DFT results

crystal & space group & system & method & remark & result \\
\hline
fluorinated monoclinic HfO$_{2}$($\bar{1}$11) surface with 18.3 F atoms per nm² & - & one impact of a neutral 75 eV Ar atom, incident along the normal, aimed at a point 0.1 Å from the highest Hf atom, on a line that passes 0.54 Å from F 1.8 Å above the top and 0.10 Å from Hf at the top, slab at 0 K & r2SCAN molecular dynamics & not checked against measurements; one trajectory, not a mean & number of the slab's original bonds that stay broken between surviving atoms after relaxing 7; number of bonds newly made in the slab between the atoms left, after relaxation 7 \\
iridium & Fm$\bar{3}$m & randomly distributed substitutional Mg on Ir sites, 5.8 per 100 lattice sites & PBEsol & - & typical spacing from one magnesium atom to the closest other magnesium atom 3.45 Å; typical d$_{NN}$(Mg→Ir) 2.70 Å; typical spacing from one iridium atom to the closest other iridium atom 2.69 Å \\
hafnium nitride & Fm$\bar{3}$m & point defect $\mathrm{I_{i}}$, most stable site, I takes a site of N and pushes that atom out, I next to 6 Hf and 12 N, host N displaced off the lattice sites & r2SCAN & - & q$_{Bader}$(I) -0.82 e; Bader atomic volume of iodine 21.8 Å³ \\
wurtzite GaN & P63mc & Be on Ga's site next to interstitial Be, charge +1, atom: Be with 4 N at 1.67 to 1.86 Å, 1 Be at 1.90 Å and 3 Ga at 2.31 to 2.41 Å, part of the defect & PBEsol ΔSCF on r2SCAN geometries & such values missed their lab check, which had only other elements & Be 1s core-level binding energy shift relative to substitutional Be on the Ga site in charge state -1 1.78 eV \\
Si₂Ge≡Ge• centre near the SiO$_{2}$/relaxed Si$_{0.25}$Ge$_{0.75}$(001) interface & - & 0.9 Å into the Si0.25Ge0.75 from interface 1, total charge 0, reaction: Ge-H + HF → Ge-F + H2 & RPBE & one path at one site in one model; an end point may not be fully relaxed; not checked against measurements & energy of the initial state with respect to a lone neutral passivated site and a free HF molecule 0.15 eV; TS energy vs. isolated neutral passivated site + HF(g) 1.84 eV; E$_{FS}$ relative to isolated neutral passivated site + HF(g) 0.96 eV; reaction energy for infinitely separated reactants and products -0.24 eV \\
wurtzite ZnO with Cd on 8.33% of the cation sites & - & (0001) film at 0% biaxial strain, one quasi-random Zn44Cd4O48 cell & LDA & the same calculation in r2SCAN+rVV10 missed its lab check & ε$_{∞}$ perpendicular to c 5.44; optical dielectric constant along the c-axis 5.45 \\
AlSb (space group F-43m) doped with Ge to 1.1×10²¹ cm⁻³ (6.25% substitution of Sb) & - & periodic array of neutral dopants, at the undoped r2SCAN+rVV10 lattice, no spin-orbit coupling & TASK on r2SCAN geometries & not checked against measurements & Fermi velocity relative to that of the undoped band, corrected for supercell zone folding 1; spectral weight of the unfolded band at the Fermi surface 93 %; relative Ge weight in the band's Fermi-surface states 8.4 %; band weight on replaced host atom (undoped, at FS) 5.4 % \\
free sheet of graphene & - & one impact of a neutral 50 eV Ar atom, incident along the normal, aimed at a point 0.1 Å from the middle of the widest gap between the top atoms, on a line that passes 1.32 Å from C at the top and 1.36 Å from C at the top, slab at 0 K, at the moment of the greatest force on the projectile & PBEsol on r2SCAN geometries & not checked against measurements; one trajectory, not a mean & relative potential energy (reference: substrate at rest, projectile far from the surface) 19.74 eV \\
amorphous oxide of In and Zn in the atomic ratio 1:2 & - & Zn atom (bonded to 5 O at 1.93 to 2.22 Å), defect-free, quenched sample 3 & LAK on r2SCAN geometries & such values missed their lab check; a learned potential made the glass & electric quadrupole interaction constant C_Q(⁶⁷Zn) -30.9 MHz \\
HF attack on a SiF$_{3}$-N(CH$_{3}$)$_{2}$ cluster representing SiCN with Si–N bond rupture in aqueous medium & - & 3 further explicit waters, etchant at 1 mol/L, associative path & PBE0-D3(BJ)/SMD//B3LYP-D4 & this method missed its lab check & G$_{rel}$ of the reactant complex (RC) at 25 °C, with the infinitely separated reactants set to zero 29.3 kJ/mol; first transition-state free energy with respect to infinitely separated reactants (silicon–fluorine bond formation and hydrogen transfer, 25 °C) 51.3 kJ/mol; Gibbs free energy at 25 °C of adduct intermediate Int1 referenced to the infinitely separated reactants 16.3 kJ/mol; ΔG of the second intermediate vs. separated reactants (adduct, 25 °C) -55.6 kJ/mol; G(TS3, Si-O forming) − G(separated reactants) at 25 °C -39.4 kJ/mol; Gibbs free energy of the third intermediate (adduct) relative to the separated reactants at 25 °C -70.2 kJ/mol \\
ZnF$_{2}$ (110) & - & ligand transfer F* + Si(CH3)3(NMe2) → NMe2* + SiF(CH3)3, which hands NMe2 to a top Zn atom (originally bonded to 5 F), 1.65 nm² cell & r2SCAN+rVV10 & - & r(N-Zn) at the TS, bond formed 1.99 Å; r(Si-F) at the TS, bond formed 1.77 Å; silicon-nitrogen distance in the transition-state geometry, for the bond that breaks 2.35 Å; ν$_{imag}$ of the transition state (lower bound) 69 cm-1 \\
antiparallel bilayer of GaSe-type AlSe on ZrS2 in AbC CbbC stacking & - & sites lettered from the bottom, anions in capitals, strained to a common lattice & rev-vdW-DF2 & not checked against measurements; sensitive to the choice of valence shells & energy relative to AbC AccA stacking 68.17 meV per unit cell; spacing of the atomic planes bounding the van der Waals gap 3.620 Å \\